Q: What does MACE-MPA-0 (machine-learned potential) give for RbAu2PS4 (space group I222)?
A: The formation energy is -0.5 eV per atom.

Q: What does DFT (LDA) give for TaNbNi2 (space group P4/mmm)?
A: The formation energy is -0.2 eV per atom.

Q: What does RPA@r²SCAN give for LiMgTlF4 (space group No. 107)?
A: The formation energy is -2.9 eV per atom.

Q: What does DFT-HSE06 give for CdGePAs (space group No. 24) (remark: doubtful: it includes the strain energy of another functional's geometry)?
A: The formation energy is -0.1 eV per atom.

Q: What does PET-OMat-S (machine-learned potential) give for Zn4Se3Te (space group R3m)?
A: The formation energy is -0.6 eV per atom.

Q: What does AM05 give for BaSbBiO6 (space group No. 149)?
A: The formation energy is -1.5 eV per atom.

Q: What does rMS-RPBEl give for Ti3NbMoAl3 (space group No. 99) (remark: doubtful: it includes the strain energy of another functional's geometry)?
A: The formation energy is -0.2 eV per atom.

Q: What does DFT (LDA) give for ZrPd2Cu (space group No. 139)?
A: The formation energy is -0.6 eV per atom.

Task: estimate the DFT-HSE06 result for Ba3Sr (space group No. 187).
Answer: formation energy 0.0 eV per atom

Task: estimate the DFT-HSE06 result for RuCuBi2O6 (space group R3) (remark: not the ground state; doubtful).
Answer: formation energy -0.9 eV per atom

Q: What does DFT-r2SCAN give for Sc2TiAlC (space group No. 123)?
A: The formation energy is -0.7 eV per atom.

Task: estimate the DFT-PBEsol result for LaCoSi3 (space group No. 107).
Answer: formation energy -0.8 eV per atom

Task: estimate the DFT-r2SCAN result for SrS3 (space group No. 113).
Answer: formation energy -1.2 eV per atom

Task: estimate the DFT-HSE06 result for TaRu3 (space group P63/mmc) (remark: doubtful: it includes the strain energy of another functional's geometry).
Answer: formation energy -0.3 eV per atom

Q: What does PET-OMat-S (machine-learned potential) give for Hf8Fe3Ni (space group No. 89)?
A: The formation energy is -0.2 eV per atom.

Q: What does DFT-r2SCAN give for Lu3Y2GaN6 (space group No. 187)?
A: The formation energy is -1.6 eV per atom.